Simulation summary

At the r²SCAN level, orthorhombic Cu2ZnSiS4 (uniaxial strain ∥ [010]: +3%) shows a harmonic mean of the directional hole effective masses of 0.892 m₀, an energy relative to the unstrained structure of 4.735 meV atom⁻¹ and an axial stress under uniaxial loading (tensile positive) of 2.947 GPa.
According to PBEsol+D3, Au5Sn [R32] has a density of states within about 0.2 eV of the Fermi energy of 0.279 states/eV per atom.